Task: estimate the AM05 result for Cd<sub>Mg</sub> in tetragonal Ca<sub>2</sub>MgCu<sub>4</sub> [I4/mcm] (1 in every 4 substituted) (remark: doubtful: it includes the strain energy of another functional's geometry).
Answer: ΔE<sub>sub</sub> 0.10 eV

Q: What does PET-OMat-S (machine-learned potential) give for wolframite-type iron(II) molybdate?
A: The Hill-averaged shear modulus G<sub>H</sub> is 38.69 GPa, the E<sub>Hill</sub> is 104.8 GPa, the Poisson's ratio ν<sub>H</sub> in the Hill approximation is 0.355, the longitudinal wave velocity of the polycrystalline aggregate is 5.766 km/s, the transverse acoustic velocity v<sub>T</sub> in polycrystalline form is 2.736 km/s and the Debye characteristic temperature from elastic data is 405.4 K.

Q: What does M06-SX give for Li<sub>Mo</sub> in copper(II) molybdate-III (1 in every 4 substituted) (remark: not the ground state)?
A: The calculated largest energy gap near the Fermi level is 2.171 eV, the calculated electronic gap between occupied and empty levels is 2.171 eV, the total magnetization of the cell is 1 μB and the highest spin magnetic moment among all atomic sites is 1.035 μB.

Q: What does DFT-PBEsol give for V<sub>Sn</sub><sup>×</sup> (next to 4 Cu) in monoclinic Au<sub>2</sub>Cu<sub>3</sub>InSn<sub>6</sub> [Cm] (supercell size: 36 atoms)?
A: The density of states N(E) averaged over approximately E<sub>F</sub> ± 0.4 eV is 0.394 states/eV per atom.

Task: estimate the DFT-PBEsol result for a (001)-oriented film of CaCrO<sub>3</sub> (~8 Å thick) (remark: not the ground state).
Answer: magnetic moment 0.40 μ_B/atom

Q: What does HSEsol+SOC give for tetragonal BaInP [P4/nmm]?
A: The calculated band gap is 0.00 eV.

Q: What does DFT-r2SCAN give for monoclinic Li<sub>2</sub>Mg<sub>3</sub>CdSc<sub>2</sub>Te<sub>8</sub> [C2] (remark: doubtful: it includes the strain energy of another functional's geometry)?
A: The formation energy referenced to the I-42m phases of LiCd<sub>2</sub>ScTe<sub>4</sub> and LiMg<sub>2</sub>ScTe<sub>4</sub> is 0.167 meV/atom.

Task: estimate the AK13 result for tetragonal Ga<sub>2</sub>AlBN<sub>4</sub> [P-42m].
Answer: calculated largest energy gap near the Fermi level 3.683 eV and calculated electronic gap between occupied and empty levels 3.683 eV

Q: What does DFT-r2SCAN give for orthorhombic La<sub>3</sub>LuCr<sub>4</sub>C<sub>2</sub>Si<sub>4</sub> [Amm2]?
A: The E<sub>form</sub> is -0.40 eV per atom.

Task: estimate the WC result for the (001) surface of VNiGe [Pnma] (14.0 Å film).
Answer: WF 4.50 eV

Q: What does DFT-PBEsol give for LaCrOSe2 [C2/m]?
A: The unit-cell parameter a is 11.61 Å, the b is 3.849 Å and the unit-cell parameter c is 8.219 Å.

Task: estimate the PBEsol+DMFT result for the (001) facet of tetragonal Pt<sub>2</sub>Ni<sub>5</sub> [I4/mmm] (12.0 Å slab).
Answer: largest long-lived d-shell local moment in the paramagnetic state 0.393 μB, largest instantaneous d-shell magnetic moment 1.056 μB and effective mass enhancement 2.066

Task: estimate the DFT-PBEsol result for the (010) facet of monoclinic Ga<sub>4</sub>N<sub>3</sub>As [Cm] (5.0 Å slab).
Answer: EA 4.46 eV

Q: What does MACE-MPA-0 (machine-learned potential) give for monoclinic Ti<sub>5</sub>Nb<sub>5</sub>Mo<sub>2</sub> [C2/m]?
A: The E<sub>form</sub> is -0.02 eV per atom.

Q: What does DFT-HSE06 give for Ge<sub>In</sub> in tetragonal Li<sub>2</sub>InGaS<sub>4</sub> [I-4] (1 in every 4 substituted) (remark: doubtful: the moment doesn't fit the electron count, so bands are partly filled on this k-mesh)?
A: The calculated largest energy gap near the Fermi level is 2.127 eV, the calculated electronic gap between occupied and empty levels is 0.000 eV, the total magnetization of the cell is 0.503 μB and the highest spin magnetic moment among all atomic sites is 0.097 μB.

Q: What does DFT-HSE06 give for CsPbSb [Cmc21]?
A: The volume per atom is 43.7 Å³/atom.

Q: What does DFT-PBEsol give for the (110) surface of MnAlSi [I4mm] (10.6 Å film)?
A: The average nearest-neighbour interatomic distance is 2.428 Å, the height difference between the highest and lowest nuclei in the film is 8.624 Å and the closest atom–atom distance is 2.360 Å.

Task: estimate the MS-PBEl result for a two-dimensional crystal of Hf<sub>2</sub>TiSe<sub>4</sub>Te<sub>2</sub>.
Answer: WF 4.95 eV

Task: estimate the DFT-PBEsol result for the (110) facet of cubic ScCoPdAl [F-43m] (8.7 Å slab).
Answer: density of states N(E) averaged over approximately E<sub>F</sub> ± 0.2 eV 0.636 states/eV per atom and highest spin magnetic moment among all atomic sites 0.055 μB

Q: What does DFT-HSE06 give for Pb<sub>Al</sub> (site 2 of 2) in monoclinic Ga<sub>3</sub>Al<sub>2</sub>P<sub>2</sub>As<sub>3</sub> [Cm] (1 in every 6 substituted) (remark: doubtful: it includes the strain energy of another functional's geometry)?
A: The ΔE<sub>sub</sub> is 2.73 eV.

Task: estimate the DFT-PBEsol result for Sc7BiTe2Se2 [P1] (close pair) (remark: doubtful: the cells may differ in a second way, such as a distortion that only some of them made, so their differences needn't come from the stated change).
Answer: defect pairing energy (negative when pairing is favourable) -0.745 eV

Task: estimate the DFT-r2SCAN result for Ag3RhPt5 [Fmm2].
Answer: B<sub>0</sub> 196 GPa

Task: estimate the SevenNet-l3i5 (machine-learned potential) result for the (100) facet of orthorhombic hafnium dioxide [Pbcn] (9.8 Å slab).
Answer: surface energy γ 1.70 J m-2

Q: What does vdW-DF3-opt1 give for the (100) surface of SiSn [C2] (13.2 Å film, hydrogen-capped)?
A: The EA is 3.71 eV.

Q: What does DFT-r2SCAN give for orthorhombic Co<sub>3</sub>IrAl<sub>3</sub>Ga [Pmmm]?
A: The Poisson's ratio ν<sub>H</sub> in the Hill approximation is 0.279, the longitudinal wave velocity of the polycrystalline aggregate is 6.142 km/s, the transverse acoustic velocity v<sub>T</sub> in polycrystalline form is 3.400 km/s and the Debye characteristic temperature from elastic data is 492.8 K.

Q: What does BEEF-vdW give for tetragonal CsAgBr<sub>3</sub> [I4/mmm]?
A: The E<sub>form</sub> is -1.12 eV per atom.

Q: What does DFT-PBEsol give for tetragonal Sc<sub>5</sub>CN<sub>4</sub> [I4/m] (remark: without LO-TO splitting)?
A: The highest phonon wavenumber at q = 0 (without LO–TO splitting) is 547 1/cm.

Task: estimate the DFT-PBEsol result for monoclinic NbPtS<sub>2</sub>Se<sub>2</sub> [Pm] (remark: doubtful: it includes the strain energy of another functional's geometry).
Answer: E<sub>form</sub> -0.60 eV per atom

Task: estimate the DFT-PBEsol result for Ga<sub>Mo</sub><sup>×</sup> (site 3 of 3) in trigonal TiMo<sub>3</sub>Ga<sub>2</sub>C<sub>2</sub> [P3m1] (supercell size: 32 atoms).
Answer: density of states N(E) averaged over approximately E<sub>F</sub> ± 0.4 eV 0.485 states/eV per atom

Q: What does DFT-HSE06 give for the (110) facet of monoclinic La<sub>3</sub>AgO<sub>6</sub> [P2/m] (9.5 Å slab)?
A: The EA is 3.79 eV.

Q: What does DFT (LDA) give for Fe substituting for Tc in TcCl3 [R-3m] (1 in 6)?
A: The calculated electronic gap between occupied and empty levels is 0.000 eV.

Q: What does DFT-r2SCAN give for a (100)-oriented film of CsVS<sub>3</sub> (≈10-Å-thick layer, indices in the ordered crystal's lattice basis)?
A: The highest spin magnetic moment among all atomic sites is 1.229 μB.